DFT results

ordered In0.8Al0.2Sb0.8As0.2 (#44) was studied in DFT-PBE, where its ρ equals 5.157 g/cc, its mean nearest-neighbor separation equals 2.774 Å, its cell parameter a equals 4.574 Å, its lattice constant b equals 4.575 Å, its unit-cell parameter c equals 32.26 Å and its avg. NN distance at the Sb site (4 neighbors) equals 2.819 Å.

Ga8AgNa (#12) was studied in DFT-PBEsol, where its ρ equals 5.968 g/cc, its mean nearest-neighbor separation equals 2.677 Å, its lattice constant b equals 4.700 Å, its unit-cell parameter c equals 7.343 Å, its β (conventional cell) equals 101.5 deg and its avg. NN distance at the Ag site (16 neighbors) equals 3.316 Å.

AlIn2YN4 (#119) was studied in DFT-PBEsol, where its ρ equals 6.864 g/cc, its mean nearest-neighbor separation equals 2.161 Å, its cell parameter a equals 4.630 Å, its unit-cell parameter c equals 9.063 Å and its avg. NN distance at the In site (6 neighbors) equals 2.338 Å.

BiScO2S (#107) was studied in DFT-PBEsol, where its ρ equals 6.835 g/cc, its mean nearest-neighbor separation equals 2.322 Å, its cell parameter a equals 3.671 Å, its unit-cell parameter c equals 11.47 Å and its avg. NN distance at the S site (12 neighbors) equals 3.139 Å.

Within DFT-PBE, TiScN2 (#99) is found to have a ρ of 4.800 g/cc, a mean nearest-neighbor separation of 2.137 Å, a cell parameter a of 3.095 Å and a unit-cell parameter c of 13.09 Å.

Within DFT-PBEsol, Ni6PtMn (#225) (-0.75% [001] uniaxial strain) is found to have a ρ of 11.08 g/cc, a mean nearest-neighbor separation of 2.513 Å, a minimum distance from Ni to its nearest neighbors of 2.513 Å, a distance from nickel to the furthest atom in its first coordination sphere of 2.526 Å and an avg. transverse strain εT of 0.284 %.

NiAl2O4 (Fd-3m) (-0.75% uniaxial strain along [110]) was studied in DFT-PBEsol, where its ρ equals 4.473 g/cc, its mean nearest-neighbor separation equals 1.915 Å, its minimum distance from O to its nearest neighbors equals 1.909 Å, its distance from oxygen to the furthest atom in its first coordination sphere equals 1.938 Å and its avg. transverse strain εT equals 0.276 %. In the lab, unstrained NiAl2O4 (spinel, Fd-3m) shows a density of 4.52 g/cm³ (X-ray density).

PbHgSeTe (P3m1) was studied in DFT-PBEsol, where its ρ equals 7.131 g/cc, its mean nearest-neighbor separation equals 2.808 Å, its cell parameter a equals 4.374 Å, its unit-cell parameter c equals 8.634 Å and its avg. NN distance at the Pb site (4 neighbors) equals 3.082 Å.

ordered Hf0.5Zr0.5TaS4 (#89) was studied in DFT-PBEsol, where its ρ equals 6.434 g/cc, its mean nearest-neighbor separation equals 2.419 Å, its cell parameter a equals 6.203 Å, its unit-cell parameter c equals 5.956 Å and its avg. NN distance at the Ta site (4 neighbors) equals 2.373 Å.

Li5SbO (#216) was studied in DFT-PBEsol, where its ρ equals 2.506 g/cc, its mean nearest-neighbor separation equals 2.114 Å, its cell parameter a equals 7.703 Å and its avg. NN distance at the Sb site (16 neighbors) equals 3.227 Å.

PtTaSi2 (#123) was studied in DFT-PBEsol, where its ρ equals 12.42 g/cc, its mean nearest-neighbor separation equals 2.661 Å, its cell parameter a equals 4.233 Å, its unit-cell parameter c equals 3.225 Å and its avg. NN distance at the Ta site (12 neighbors) equals 2.771 Å.

AuPdSn2 (P-31m) was studied in DFT-PBEsol, where its ρ equals 10.74 g/cc, its mean nearest-neighbor separation equals 2.769 Å, its cell parameter a equals 7.197 Å, its unit-cell parameter c equals 5.589 Å and its avg. NN distance at the Pd site (8 neighbors) equals 2.777 Å.

Within DFT-PBEsol, Ta2HfTiO8 (Immm) is found to have a ρ of 8.550 g/cc, a mean nearest-neighbor separation of 2.017 Å, a cell parameter a of 6.084 Å, a lattice constant b of 6.694 Å, a unit-cell parameter c of 6.831 Å and an avg. NN distance at the Ta site (6 neighbors) of 2.026 Å.

Ru (Fm-3m) (at 4 GPa) was studied in DFT-PBEsol, where its ρ equals 12.69 g/cc, its mean nearest-neighbor separation equals 2.655 Å and its shortest interatomic distance involving Ru equals 2.655 Å. As measured, Ru (hcp, P63/mmc) at ambient pressure has a density of 12.4 g/cm³ (293 K).

Within PBE+D3(BJ), Zn6As3BrCl2 (P31m) is found to have a ρ of 4.385 g/cc, a mean nearest-neighbor separation of 2.428 Å, a cell parameter a of 7.110 Å, a unit-cell parameter c of 6.641 Å and an avg. NN distance at the As site (4 neighbors) of 2.372 Å.

Within DFT-PBE, Cu5Ca (#216) is found to have a ρ of 6.636 g/cc, a mean nearest-neighbor separation of 2.641 Å, a cell parameter a of 7.102 Å and a mean distance between the Cu site and its first-shell neighbors of 2.697 Å.

Within DFT (LDA), GeYSbSe4 (I-4m2) is found to have a ρ of 5.655 g/cc, a mean nearest-neighbor separation of 2.796 Å, a cell parameter a of 5.619 Å, a unit-cell parameter c of 11.15 Å and an avg. NN distance at the Y site (6 neighbors) of 2.803 Å.

Al2ScLaO6 (#123) was studied in DFT (LDA), where its ρ equals 5.666 g/cc, its mean nearest-neighbor separation equals 1.962 Å, its cell parameter a equals 3.660 Å, its unit-cell parameter c equals 7.302 Å and its avg. NN distance at the Sc site (12 neighbors) equals 2.546 Å.

Within DFT (LDA), WLi4O4 (#139) is found to have a ρ of 5.002 g/cc, a mean nearest-neighbor separation of 1.902 Å, a cell parameter a of 6.765 Å, a unit-cell parameter c of 3.999 Å and an avg. NN distance at the Li site (6 neighbors) of 2.162 Å.

MnCd3As2I2 (#156) (ferromagnetic (0001) planes stacked antiferromagnetically) was studied in DFT-PBEsol, where its ρ equals 5.176 g/cc and its mean nearest-neighbor separation equals 2.611 Å.

Within DFT-PBEsol, ZrHfBa3O7 (#107) is found to have a ρ of 6.968 g/cc, a mean nearest-neighbor separation of 2.249 Å, a cell parameter a of 4.170 Å, a unit-cell parameter c of 21.76 Å and a mean distance between the Ba site and its first-shell neighbors of 2.906 Å.

Nb3Mo2C2N3 (#38) was studied in DFT-PBE, where its ρ equals 8.283 g/cc, its mean nearest-neighbor separation equals 2.210 Å, its cell parameter a equals 2.852 Å, its lattice constant b equals 2.946 Å, its unit-cell parameter c equals 25.61 Å and its avg. NN distance at the Mo site (6 neighbors) equals 2.200 Å.

Within DFT-PBE, HfSiO4 (#115) is found to have a ρ of 7.181 g/cc and a cell parameter a of 3.346 Å. When HfSiO4 (tetragonal, I41/amd) is measured, the density is 7 g/cm³ (298 K).

Within DFT-PBEsol, AlCu2ScO4 (#164) is found to have a ρ of 4.842 g/cc, a mean nearest-neighbor separation of 1.878 Å, a cell parameter a of 3.028 Å, a unit-cell parameter c of 11.36 Å and an avg. NN distance at the Al site (6 neighbors) of 1.973 Å.